DFT results

Compound	System	Method	Remark	Parent bulk phase energy with the monoclinic (P21/c) bulk set to zero [meV per cation]
free-standing HfO2 slab (parent phase: polar orthorhombic Pca21, orientation: (001), cation layers: 6)	polar direction [001], HF taken up on top and bottom (1 each per 26 Å² cell), faces identified by the polarization of the freshly cut slab	r2SCAN on r2SCAN+rVV10 geometries	not checked against measurements	61.7
vacuum-separated Hf0.5Zr0.5O2 (112) slab containing 8 cation planes and constructed from the tetragonal structure (space group P42/nmc)	hkl relative to a 3.6 Å × 3.6 Å × 5.2 Å cell, alternating Hf and Zr cation planes, each surface covered with 3 HF per 37 Å² cell	r2SCAN+rVV10	not checked against measurements	94.9
free-standing ZrO2 slab (parent phase: polar orthorhombic Pca21, orientation: (001), cation layers: 2)	polar c axis, 1 F⁻ adsorbed on the positive surface and 1 O replaced by F on the negative surface per 27 Å² cell, faces labeled by the as-cut polarization	one-shot HSE06 on r2SCAN+rVV10 orbitals and geometries	not checked against measurements	62.4